Simulation summary

Ag2CdZn3Ga2S8 (P1) by r2SCAN+rVV10 => formation energy -0.77 eV per atom
Ga$_{3}$Mg$_{9}$Sr (C2/m, #12) by RPBE => adsorption energy of H by RPBE -0.29 eV
Rb$_{2}$GeSe$_{3}$ (P$\bar{1}$, #2) by DFT-r2SCAN => computed band gap 1.95 eV
Ti$_{2}$Hf(10$\bar{1}$1) (P6/mmm, #191) by DFT-r2SCAN => adsorption energy of whole H2O in r2SCAN -1.01 eV
CrNbO4 (I41md), neutral O vacancy, O-rich by DFT-r2SCAN => formation energy 5.45 eV
HfZn$_{2}$O$_{4}$ (C2/m, #12) by derived from HSE06, and from the study of doping limits (r2SCAN, against HSE06's band edges) => span between the two doping limits 2.78 eV
Ga$_{3}$Co$_{6}$Fe (R3m, #160) by DFT-r2SCAN => bulk modulus 197 GPa
AlHf$_{2}$N MAX phase(10$\bar{1}$0) by DFT-PBEsol => work function 3.82 eV
Ca$_{3}$BN$_{3}$ (P4/mmm, #123) by DFT-r2SCAN => static dielectric constant 15.7
MoHfSb$_{4}$ (Cm, #8) by r2SCAN+rVV10 => shear modulus 70 GPa, Young's modulus 170 GPa
SnK$_{2}$Te$_{3}$ (Cmce, #64) by DFT-HSE06 => computed least direct gap 1.76 eV, computed band gap with spin-orbit coupling 1.58 eV, density 4.30 g/cm³, energy above competing phases -2 meV/atom
YZnGa (P63/mmc) by DFT-r2SCAN => magnetic moment 0.00 μB per atom
cinnabar (mercuric sulfide), $\mathrm{P_{S}}$ by r2SCAN+rVV10, against HSE06's band edges => defect's deepest level, from the nearer band edge 0.84 eV, defect's donor level, below the conduction-band bottom 1.37 eV, defect's acceptor level, above the valence-band top 0.84 eV, defect's classical barrier to capture 0.36 eV, peak energy of the acceptor's emission 0.87 eV
Cd$_{7}$Be$_{8}$MgGe$_{16}$P$_{32}$ (I$\bar{4}$, #82) by r2SCANh => computed band gap with spin-orbit coupling 1.77 eV, density 3.99 g/cm³, energy above competing phases 46 meV/atom
Ga$_{3}$AgAs$_{2}$Te$_{2}$(001) (P$\bar{4}$m2, #115) by band alignment in G0W0 (on r2SCAN's bands) => ionisation energy by G0W0 4.95 eV, electron affinity by G0W0 at the most stable face 4.18 eV
lead orthogermanate (Pb$_{2}$GeO$_{4}$) (P4$_{2}$/mbc, #135), (111) surface by r2SCAN+rVV10 => surface energy 0.55 J/m²
Pd$_{4}$La$_{3}$(41$\bar{5}$0) (R$\bar{3}$, #148) by DFT-PBEsol => work function 3.05 eV
Na$_{2}$Mg(SO$_{3}$)$_{2}$·2H$_{2}$O (P$\bar{1}$, #2), scheme: MBD-FI, parts: layers by HSE06+MBD-FI (on r2SCAN+rVV10's structures) (remark: unreliable with an alkali metal) => exfoliation energy in HSE06+MBD-FI 35.0 meV/Å²
Bi$_{2}$SnPt$_{3}$ (Cmcm, #63) by DFT-r2SCAN => bulk modulus 123 GPa
Pt$_{5}$Mn$_{3}$(221) (Cmmm, #65) by RPBE => adsorption energy of H by RPBE -0.40 eV
GdSb2 (Cmce), (201) surface by r2SCAN+rVV10 => surface energy 0.85 J/m²
Ta$_{3}$C$_{2}$ (R$\bar{3}$m, #166) by DFT-r2SCAN => bulk modulus 292 GPa
RuGa$_{16}$La$_{7}$O$_{36}$ (P1, #1) by DFT-r2SCAN => volume 12.8 Å³ per atom
SnPb$_{4}$TeS$_{4}$ (R3m, #160) by DFT-HSE06 => complexity factor of the holes in HSE06 1.4, hole mass in HSE06, in the lightest direction 0.10 mₑ, hole mass in HSE06, in the heaviest direction 0.11 mₑ, least vertical distance from the holes' band to the next, near its edge, in HSE06 0.72 eV, assured complexity factor of the holes in HSE06 0.8, assured density-of-states mass of the holes in HSE06 0.10 mₑ